Simulation summary

[r2SCAN+rVV10] TlGaSSe (C2/m): conduction-band effective mass = 0.24 m0
[HSE06] Li4Cl3Br (Pm-3m) (remark: without LO-TO splitting): top zone-centre optical mode = 280 1/cm
[PET-OMat-S (machine-learned potential)] calcium palladium silicide Ca2Pd3Si (R-3m), biaxially strained by +2% in the (11-20) plane, cell otherwise fixed (remark: without LO-TO splitting): top zone-centre optical mode = 227 1/cm
[r2SCAN] beryllium cadmium zinc telluride BeCdZn2Te4 (R3m): calculated lowest direct bandgap = 1.604 eV
[PET-MAD-S 1.6 (machine-learned potential)] cesium rubidium calcium fluoride CsRbCaF4 (I4mm): G_Hill = 17.82 GPa, E_Hill = 46.23 GPa, stiffness matrix element C11 = 84.69 GPa, stiffness matrix element C12 = 13.81 GPa, stiffness matrix element C13 = 19.46 GPa, stiffness matrix element C33 = 67.31 GPa
[HSE06] RbO2Cl (Cmcm), shear strain of +5.4% between the [001] and [100] directions: calculated lowest direct bandgap = 4.811 eV
[PBEsol] KGaGeSe4 (I-4): heat of formation = -0.6 eV atom⁻¹
[r2SCAN] magnesium cadmium zinc oxide Mg3CdZn2O6 (P3m1): unit-cell parameter a = 3.301 Å, unit-cell edge length c = 15.89 Å, ρ = 4.563 g/cm3, nearest-neighbor distance averaged over all atoms = 1.985 Å
[r2SCAN] Si5Ge3 (P1) (remark: without LO-TO splitting): top zone-centre optical mode = 442 1/cm
[r2SCAN+rVV10] zirconium molybdenum sulfide Zr2MoS6 (C2/m) (remark: doubtful: the cells may be in different spin or electronic states, so their differences needn't come from the stated change; without LO-TO splitting): top zone-centre optical mode = 341 1/cm
[LDA] calcium aluminum carbide CaAl2C2 (P-3m1), external pressure of 4 GPa: calculated electronic band gap = 0.7 eV
[PBEsol] Ba2Zn2AsSbF2 (P4mm), uniaxial strain ε = -1% along [100]: volume = 22 A^3/atom
[r2SCAN] Al2TeSe4 (I4/m), (001) biaxial strain, ε = +1%: volume = 27 A^3/atom
[LDA] magnesium cadmium telluride MgCdTe2 (Pmc2_1): volume = 33 A^3/atom
[LDA] rubidium lithium iodide RbLiI2 (Cmcm) (remark: doubtful): hole conductivity effective mass (directional harmonic mean) = 0.733 m0
[MS2] molybdenum germanide MoGe (Pm-3m), in the MoSi lattice: mean density of states in a window of roughly ±0.2 eV centred on EF = 1.141 states/eV per atom